Calculated properties

Formula & Symmetry & System & Functional & Remark & Result \\
\hline
CH3N(C)CH2 adsorbed on Ru(0001) & - & - & RPBE//rev-vdW-DF2 & the same calculation in rev-vdW-DF2 missed its lab check & formation energy relative to CH$_4$(g), NH$_3$(g) and H$_2$(g) 4.07 eV \\
gas-phase reaction AlHMe2 + NH3 → AlMe2(NH2) + H2 & - & - & transition-state theory on CCSD(T)//PBE0-D3(BJ) & not checked against measurements; the barrier from the reactants' complex may be much higher & log10 of the effective first-order rate constant in s⁻¹ for 100 Pa of coreactant at 200 °C 1.4; log10 of the effective first-order rate constant in s⁻¹ for 100 Pa of coreactant at 300 °C 1.7; log10 of the effective first-order rate constant in s⁻¹ for 100 Pa of coreactant at 400 °C 1.8 \\
amorphous InGaZnO4 of low density (5.53 g/cm³) & - & Zn atom (bonded to 4 O; 2.45 Å from the defect) at an O vacancy holding two H (charge +2; as one H on metal and a hydroxyl; the missing O was bonded to 2 In and 1 Zn; nearest metals In at 2.1 Å, In at 2.1 Å, Zn at 2.6 Å, Zn at 3.6 Å and Zn at 3.6 Å) & LAK on r²SCAN geometries & such values missed their lab check; a learned potential made the glass; the sign means little, as η is near 1 & ⁶⁷Zn quadrupole coupling constant (C_Q) -20.5 MHz \\
Ne–Ni pair (neutral atoms, isolated) & - & lowest electronic state found, interaction energy divided by the bare nuclear Coulomb repulsion & scalar-relativistic r²SCAN & not checked against measurements & screening function φ(0.15 Å) 0.355; screening function φ(0.2 Å) 0.269; screening function φ(0.25 Å) 0.211; screening function φ(0.3 Å) 0.171; screening function φ(0.35 Å) 0.135; screening function φ(0.4 Å) 0.105 \\
polar Pca2₁ phase of ZrO$_2$ with 3.12 cat.% Ga and F on 1.56% of anion sites & - & zero stress, single Zr$_{31}$GaO$_{63}$F SQS, single domain, axis 1 ∥ long axis, axis 3 ∥ P (fluorite reference) & r²SCAN & not checked against measurements & piezoelectric modulus d$_{33}$ -1.8 pm/V; piezoelectric modulus d$_{31}$ -4.9 pm/V; piezoelectric modulus d$_{32}$ -2.9 pm/V; piezoelectric modulus d$_{15}$ -5.0 pm/V; piezoelectric modulus d$_{24}$ 9.5 pm/V; clamped-film piezoelectric coefficient d33,f along c -4.00 pm/V \\
gaseous RuS & - & name: ruthenium monosulfide & ωB97M-V//ωB97X-D3(BJ) & not checked against measurements; a ground state's spin is unsure & AIE 8.34 eV \\
amorphous In-Ga-Zn oxide (In:Ga:Zn = 2:2:1) & - & O atom (bonded to 2 In and 1 Ga; 3.56 Å from the defect) at interstitial H (charge -1; as H on metal; nearest metals In at 1.7 Å, In at 3.1 Å, In at 3.2 Å, Ga at 3.4 Å and Ga at 3.5 Å) & HSE06 on r²SCAN geometries & such values missed their lab check; a learned potential made the glass; usually not the lowest form at this charge; includes a lasting rearrangement of the glass & ¹⁷O quadrupole coupling constant (C_Q) 5.39 MHz \\
clean (111) surface of copper & - & reaction [C2H3O2]* + HfCp(NMe2)3 → NMe2* + [C2H3O2]Hf(C5H5)(NMe2)2* (HfCp(NMe2)3 = (cyclopentadienyl)tris(dimethylamido)hafnium) at a full inhibitor layer of acetic acid (bound by AcOH → C2H3O2* + ½ H2; 6.7 per nm²), less one molecule per cell,, supercell area of 1.48 nm² & r²SCAN+rVV10 & an unconfirmed saddle & QTAIM charge of the reacting Cu atom at the transition state 0.34 e; QTAIM charge of the reacting O atom at the transition state -1.30 e; QTAIM charge of the reacting Hf atom at the transition state 2.41 e; QTAIM charge of the reacting N atom at the transition state -1.10 e \\
tungsten carbide W$_2$C & P-31m & Si impurity, Δμ$_i$ ≤ 0 and vacancy E$_f$ ≥ 0 as the only bounds on the rich limits, no limits from other compounds & r²SCAN & not checked against measurements & equilibrium E$_a$ for interstitial diffusion from the ground-state site, W-rich 3.44 eV; equilibrium E$_a$ for interstitial diffusion from the ground-state site, C-rich 3.49 eV \\
a-Si$_3$N$_4$ with 4.3 NH$_2$/nm² and 4.3 NH/nm² & - & Hf atom (in Br3Hf; bonded to 3 Br, and to 2 N of the surface) of reacted HfBr4 (split into Br3Hf (on N) and Br (on Si)), 0.86 nm⁻² coverage & r²SCAN on r²SCAN+rVV10 geometries & one small patch, and a learned potential made the glass; the surface is metastable, as it has a lower form; other products may be lower & ground-state QTAIM charge of Hf 2.30 e \\
an isolated pair of neutral Ar and Ag atoms & - & lowest electronic state found, head-on collision, by centre-of-mass energy & scalar-relativistic PBE0 & not checked against measurements & minimum internuclear distance at a collision energy of 1000 eV 0.577 Å; minimum internuclear distance at a collision energy of 3000 eV 0.3923 Å \\
wurtzite AlN & - & Ni interstitial, direction-averaged value for charge-neutral defects & PBEsol (partly with r²SCAN force constants) + T-matrix and Boltzmann transport & the same calculation in r2SCAN missed its lab check & lattice heat conductivity for 1 × 10¹⁷ defects per cubic centimetre at room temperature 312 W/mK; k$_L$ (300 K, defect conc. 1e18 cm⁻³) 304 W/mK; phonon thermal conductivity at room temperature and a defect density of 1 × 10¹⁹ cm⁻³ 256 W/mK; lattice thermal conductivity at room temperature for a defect concentration of 1 × 10²⁰ cm⁻³ 138 W/mK; lattice thermal conductivity at room temperature for a defect concentration of 1 × 10²¹ cm⁻³ 45.7 W/mK \\
zinc blende Al0.67Sc0.33N with Be on 18.8% of the cation sites and compensating vacancies on 6.25% of the N sites & - & stress-free, one quasi-random Al23Sc16Be9N45 cell & r²SCAN+rVV10 & not checked against measurements & energy difference from the wurtzite phase, E − E$_{wurtzite}$ 106.1 meV per formula unit \\
tetragonal polymorph of Hf$_{0.5}$Zr$_{0.5}$O$_2$ (P42/nmc) with silicon replacing 6.25% of the host cations & - & 0% biaxial strain relative to the polar phase's (001) plane, lowest-energy orientation for this phase, one Hf$_{15}$Zr$_{15}$Si$_2$O$_{64}$ SQS cell & r²SCAN+rVV10 & the tetragonal cell is distorted, and is tetragonal only on average & Z*(Si), mean 3.92 e; Z*(Hf), mean 5.21 e; Z*(Zr), mean 5.29 e; Z*(O), mean -2.59 e \\
hydroxylated monoclinic HfO2(-111), with 2.3 terminal OH and 2.3 bridging OH per nm² & - & reaction OH* + aniline → NHPh* + H2O, 1.31 nm² cell & r²SCAN+rVV10 & an unconfirmed saddle & QTAIM charge of the reacting O atom at the transition state -1.25 e; QTAIM charge of the reacting N atom at the transition state -1.28 e; QTAIM charge of the reacting H atom at the transition state 0.63 e \\
K–As pair (neutral atoms, isolated) & - & lowest electronic state found, head-on collision, vs. center-of-mass energy & scalar-relativistic PBE0 & not checked against measurements & minimum internuclear distance at a collision energy of 1 eV 2.190 Å; minimum internuclear distance at a collision energy of 3 eV 1.945 Å; minimum internuclear distance at a collision energy of 10 eV 1.603 Å; minimum internuclear distance at a collision energy of 30 eV 1.320 Å; minimum internuclear distance at a collision energy of 100 eV 1.028 Å; minimum internuclear distance at a collision energy of 300 eV 0.761 Å \\
amorphous In-Ga-Zn oxide (In:Ga:Zn = 1:3:2) & - & Ga atom (with a share of the trapped electrons; neighbours O at 1.85, 1.91 and 1.99 Å; nearest metal Zn at 2.33 Å; 3.67 Å from the defect) at interstitial H (charge -1; as a hydroxyl; nearest metals Ga at 2.5 Å, Zn at 2.5 Å, Ga at 2.6 Å, In at 3.0 Å and Zn at 3.4 Å) & r²SCAN ΔSCF & not checked against measurements; a learned potential made the glass; metals trap two of the electrons, and in HSE06 such forms are almost never as stable as charge +1; without the cell's charged background, about 0.2 eV higher per unit of positive charge & Ga 2p XPS binding energy shift vs. the mean over Ga atoms in the defect-free film -0.96 eV \\
rutile-based superlattice of TiO$_2$ and GeO$_2$ layered parallel to the (100) plane & - & stacking: 7/1 cation planes, applied stress: none, space group: P2/m, reference axes: ideal rutile cell & r²SCAN+rVV10 & this method missed its lab check; undoped rutile TiO2 comes out much too soft & ω$_{soft}$ (E ∥ a) 187 cm-1; b-axis soft-mode frequency 140 cm-1; c-axis soft-mode frequency 86 cm-1; soft-mode fraction of the ionic dielectric tensor component ε$_{ion}$,aa 0.73; soft-mode dielectric strength normalised to the sum over all polar phonons (E ∥ b) 0.16; soft-mode dielectric strength normalised to the sum over all polar phonons (E ∥ c) 0.10 \\
bare W(110) & - & reaction MoOCl4 → MoOCl3* + Cl* at a full inhibitor layer of pyridine (bound by pyridine → C5H4N* + ½ H2; 4.7 per nm²), 1.48 nm² cell, gas at 10 Pa & transition-state theory on rev-vdW-DF2//r²SCAN+rVV10 & not checked against measurements; each molecule is taken to wait as the bound ion; the adsorbed precursor is ionized, so this holds only at about one per cell; the inhibitors move aside, over an unknown barrier; with estimated vibrations & log10 of the forward rate per site in s⁻¹ at 400 °C, ignoring the reverse reaction 3.5 \\
h-BN & - & Cr interstitial, at the chemical-potential limit giving the lowest formation energy, Δμ(Cr) = 0 eV (elemental reference) & r²SCAN+rVV10 with HSE06 band edges & a lower state may be missing; not checked against measurements & defect formation energy at the valence band maximum (q = +1) 0.83 eV; defect formation energy at the valence band maximum (q = 0) 4.44 eV; defect formation energy at the valence band maximum (q = -1) 9.70 eV; defect formation energy at the valence band maximum (q = -2) 15.60 eV; formation energy ΔE$_f$ with the Fermi level at the center of the bandgap 3.59 eV \\
Br⁺ fragment ion production via e⁻ + WBr5 → WBr4 + Br⁺ + 2e⁻ in the gas phase & - & - & CCSD(T)//ωB97X-D3(BJ) & not checked against measurements & thermochemical onset at 0 K 13.67 eV \\
half-Heusler MgPtSb & F-43m & - & r²SCAN & not checked against measurements & open Fermi surface sheets as a percentage of total Fermi surface area 93 %; fraction of the total Fermi surface area in closed hole pockets 7 % \\
Na_i in amorphous TiN & - & seeded in the largest open-volume sites and relaxed, site-averaged & PBEsol on r²SCAN geometries & not checked against measurements; a learned potential made the glass; the glass settled further at some sites & solution energy referenced to bulk Na 0.89 eV \\
SrTiO$_3$ in the perovskite structure with 1 La and 1 Al substituting for Sr and Ti, respectively, per 4 f.u. & - & lowest arrangement found, (111) film clamped to the lattice of SrRuO3, space group P1, pseudocubic axes a ≤ b ≤ c & PBEsol on r²SCAN+rVV10 geometries & this method missed its lab check; for one orientation of the dopants & ε$_∞$ along a 5.67; electronic dielectric constant ε$_∞$ along b 5.77; high-frequency dielectric constant along c 5.74 \\